- LaAg2MnCl8 in P-1: r2SCAN+U+rVV10 shifted to the HSE06 gap calculated optical absorption onset relative to Eg 0.08 eV, threshold energy for direct absorption of 10 per micrometer 1.90 eV, ideal solar cell efficiency for a 0.5 μm thick absorber with direct absorption only 28.2 %
- double perovskite Sr2ErMoO6: r2SCAN+U shifted to the HSE06 gap (remark: 4f levels left out) calculated optical absorption onset relative to Eg 0.56 eV, threshold energy for direct absorption of 10 per micrometer 1.88 eV, absorption coefficient at 589 nm from direct transitions 8.2 per μm, ideal solar cell efficiency for a 0.5 μm thick absorber with direct absorption only 11.7 %
- C12H10Cl3N2Sb in P-1: r2SCAN+rVV10 shifted to the HSE06 gap calculated optical absorption onset relative to Eg 0.07 eV, threshold energy for direct absorption of 10 per micrometer 3.24 eV, absorption coefficient at 589 nm from direct transitions 0.00 per μm, ideal solar cell efficiency for a 0.5 μm thick absorber with direct absorption only 7.4 %
- BaMgSn in Pnma, #62: r2SCAN shifted to the HSE06 gap calculated optical absorption onset relative to Eg 0.08 eV, threshold energy for direct absorption of 10 per micrometer 1.08 eV, absorption coefficient at 589 nm from direct transitions 59 per μm, ideal solar cell efficiency for a 0.5 μm thick absorber with direct absorption only 1.7 %
- BaHgNpBr6 in P312, #149: r2SCAN+rVV10 shifted to the HSE06 gap calculated optical absorption onset relative to Eg 0.15 eV, threshold energy for direct absorption of 10 per micrometer 1.36 eV, absorption coefficient at 589 nm from direct transitions 0.32 per μm, ideal solar cell efficiency for a 0.5 μm thick absorber with direct absorption only 15.6 %
- BaBe8As6 in R-3, #148: r2SCAN shifted to the HSE06 gap calculated optical absorption onset relative to Eg 0.68 eV, threshold energy for direct absorption of 10 per micrometer 2.78 eV, absorption coefficient at 589 nm from direct transitions 4.2 per μm, ideal solar cell efficiency for a 0.5 μm thick absorber with direct absorption only 13.6 %
- NdTeF in P4/nmm, #129: r2SCAN shifted to the HSE06 gap (remark: 4f levels left out) calculated optical absorption onset relative to Eg 0.27 eV, threshold energy for direct absorption of 10 per micrometer 2.79 eV, absorption coefficient at 589 nm from direct transitions 3.1 per μm, ideal solar cell efficiency for a 0.5 μm thick absorber with direct absorption only 25.4 %
- Na3Cr3USe8 in R-3m, #166: r2SCAN shifted to the HSE06 gap calculated optical absorption onset relative to Eg 0.27 eV, threshold energy for direct absorption of 10 per micrometer 1.65 eV, absorption coefficient at 589 nm from direct transitions 8.7 per μm, ideal solar cell efficiency for a 0.5 μm thick absorber with direct absorption only 24.3 %